With r²SCAN+rVV10, we obtain for the point defect Au_{Ge} in phenacite-type Ge₃N₄ (1/18 substitution) a net spin moment of the cell of 1 μB and a largest spin moment on one atom of 0.314 μB.